Task: estimate the r2SCAN+rVV10 result for a BiTeCl/phosphorene heterobilayer (remark: unreliable, as it has next to no gap).
Answer: interface dipole energy -0.02 eV

Q: What does r2SCAN + spin-orbit coupling give for PdMnS4 (space group Imma)?
A: The Mn orbital moment for magnetization along the a axis is 0.002 Bohr magnetons and the orbital contribution to the Mn magnetic moment with spins oriented along the c axis is 0.005 Bohr magnetons.

Task: estimate the r2SCAN result for IrSnSr2O6 (space group P21/c).
Answer: abs(m_spin) on Ir (SOC) 0.22 Bohr magnetons

Task: estimate the r2SCAN result for PtHfY (space group Pnma).
Answer: hafnium electric field gradient (EFG) asymmetry parameter 0.02

Task: estimate the r2SCAN result for CuRh4Ni (space group P4/mmm).
Answer: Curie temperature TC 365 K, spin wave stiffness D 322 meV Å² and exchange stiffness 4.7 pJ/m

Q: What does r2SCAN give for AuTi2HfN (space group P4/mmm)?
A: The principal component of the electric field gradient at the hafnium site is -21.6 ×10²¹ V/m², the size of the Hf NMR quadrupolar coupling CQ is 1763 MHz and the maximum hafnium nuclear quadrupole resonance (NQR) frequency is 378 MHz.

Task: estimate the r2SCAN result for PtIr2 (space group P-3m1).
Answer: principal component of the electric field gradient at the iridium site 2.18 ×10²¹ V/m², iridium electric field gradient (EFG) asymmetry parameter 0.00, size of the Ir NMR quadrupolar coupling CQ 43.1 MHz, maximum iridium nuclear quadrupole resonance (NQR) frequency 21.6 MHz, principal component of the electric field gradient at the platinum site 2.98 ×10²¹ V/m² and platinum electric field gradient (EFG) asymmetry parameter 0.00

Q: What does r2SCAN + spin-orbit coupling give for Pt4PdCo4 (space group I4/mmm)?
A: The orbital contribution to the Co magnetic moment with spins oriented along the c axis is 0.072 Bohr magnetons, the orbital contribution to the Pd magnetic moment with spins oriented along the c axis is 0.017 Bohr magnetons, the orbital contribution to the Pt magnetic moment with spins oriented along the c axis is 0.071 Bohr magnetons, the Co orbital moment for magnetization along the a axis is 0.066 Bohr magnetons, the Pd orbital moment for magnetization along the a axis is 0.011 Bohr magnetons and the Pt orbital moment for magnetization along the a axis is 0.075 Bohr magnetons.

Q: What does r2SCAN + spin-orbit coupling give for MnZrSb2 (space group P-3m1)?
A: The orbital contribution to the Zr magnetic moment with spins oriented along the c axis is -0.019 Bohr magnetons, the orbital contribution to the Mn magnetic moment with spins oriented along the c axis is 0.023 Bohr magnetons, the orbital contribution to the Sb magnetic moment with spins oriented along the c axis is 0.007 Bohr magnetons, the Zr orbital moment for magnetization along the a axis is -0.012 Bohr magnetons, the Mn orbital moment for magnetization along the a axis is 0.036 Bohr magnetons and the Sb orbital moment for magnetization along the a axis is 0.009 Bohr magnetons.

Q: What does r2SCAN give for amorphous Fe80B12Si8 (remark: a learned potential made the glass)?
A: The modulus of elasticity is 150.899 GPa.

Task: estimate the r2SCAN result for IrRhCa4 (space group C2/c).
Answer: principal component of the electric field gradient at the iridium site -6.17 ×10²¹ V/m², iridium electric field gradient (EFG) asymmetry parameter 0.62, size of the Ir NMR quadrupolar coupling CQ 122 MHz and maximum iridium nuclear quadrupole resonance (NQR) frequency 64.7 MHz

Task: estimate the r2SCAN with HSE06 band edges result for Sb on Te's site in PbTeO3 (space group P41) (in the growth that favours it most).
Answer: energy of formation for net charge +2 with the electron chemical potential at the VBM -0.10 eV and energy of formation for net charge +1 with the electron chemical potential at the VBM -0.07 eV